Formula & System & Functional & Remark & Result \\
\hline
pristine Mo(110) & C atom (bonded to 2 O, and to 2 Mo of the surface) of intact adsorbed CO2, coverage 0.89 × 10¹⁴ cm⁻² & r²SCAN ΔSCF on r²SCAN+rVV10 geometries & at best metastable, as a reacted form is lower & core-level C 1s binding energy (from the Fermi level, calibrated to one measured line) 285.56 eV \\
CH3-terminated amorphous SiO2 (4.1 Si-CH3 nm⁻²) & C atom (in a molecule with no bond to the surface; bonded to 2 C and Si) of intact adsorbed SiPh(OMe)3, coverage 0.69 × 10¹⁴ cm⁻² & r²SCAN ΔSCF on r²SCAN+rVV10 geometries & its lab check passed, but had no case like this; one small patch, and a learned potential made the glass & core-level C 1s binding energy (from the vacuum level of the adsorbate-free surface, calibrated to one measured line) 288.71 eV \\
hydroxylated monoclinic HfO2(-111), with 2.3 terminal OH and 2.3 bridging OH per nm² & C atom (in C6H18N3Zr; bonded to 3 H and N; one of 6 alike) of reacted Zr(NMe2)4 (split into C6H18N3Zr (on Hf and O) and C2H7N (with H from the slab, with no bond to the surface)), coverage 0.76 per nm² & r²SCAN ΔSCF on r²SCAN+rVV10 geometries & its lab check passed, but had no case like this; other products may be lower & core-level C 1s binding energy (from the vacuum level of the adsorbate-free surface, calibrated to one measured line) 290.72 eV \\
pristine p(2×2)-reconstructed Si(100) with buckled dimers & C atom (bonded to H and 2 C; one of 3 alike) of intact adsorbed pyridine, coverage 0.85 × 10¹⁴ cm⁻² & PBEsol ΔSCF on r²SCAN+rVV10 geometries & less sure, as electrons probably drifted into a level that the hole pulls down & core-level C 1s binding energy (from the vacuum level of the adsorbate-free surface, calibrated to one measured line) 290.43 eV \\
pristine Ru(0001) & C atom (bonded to H and 2 N, and to Ru of the surface; one of 2 alike) of intact adsorbed 1,2,4-triazole, coverage 0.99 × 10¹⁴ cm⁻² & PBEsol ΔSCF on r²SCAN+rVV10 geometries & its lab check passed, but had no case like this & core-level C 1s binding energy (from the Fermi level, calibrated to one measured line) 285.82 eV \\
clean Si-Co-Si trilayer-terminated CoSi2(111) & C atom (bonded to 2 H and O, and to Si of the surface) of intact adsorbed HCHO, coverage 0.91 × 10¹⁴ cm⁻² & PBEsol ΔSCF on r²SCAN+rVV10 geometries & its lab check passed, but had no case like this & core-level C 1s binding energy (from the Fermi level, calibrated to one measured line) 285.10 eV \\
bare, unpassivated (110) RuAl & C atom (bonded to H, 2 C and Ru; one of 3 alike) of intact adsorbed (2,4-dimethylpentadienyl)(ethylcyclopentadienyl)ruthenium, coverage 1.00 × 10¹⁴ cm⁻² & RPBE ΔSCF on r²SCAN+rVV10 geometries & its lab check passed, but had no case like this; partly dissociated, with a bond stretched by over 18% & core-level C 1s binding energy (from the Fermi level, calibrated to one measured line) 284.09 eV \\
bare, unpassivated (100) TiN & C atom (bonded to 3 C) of intact adsorbed Pt(MeCp)Me3, coverage 0.86 × 10¹⁴ cm⁻² & r²SCAN ΔSCF on r²SCAN+rVV10 geometries & its lab check passed, but had no case like this; partly dissociated, with a bond stretched by over 18% & core-level C 1s binding energy (from the Fermi level, calibrated to one measured line) 284.82 eV \\